First-principles data

Crystal  Case  Theory  Remark  Final-state contribution to the Zn 2p3/2 core-level shift relative to the substrate peak [eV]
hydroxylated wurtzite ZnO(0001) (5.6 bridging OH/nm²)  surface Zn atom (bonded to 5 O; 1.1 Å below the adsorbate-free surface's top heavy atom; one of 2 alike) beside intact adsorbed SiMe3(NMe2), coverage 0.92 per nm²  r²SCAN ΔSCF on r²SCAN+rVV10 geometries  its lab check passed, but had no case like this; the slab has an unscreened polarization field; a bond of the surface opens  0.44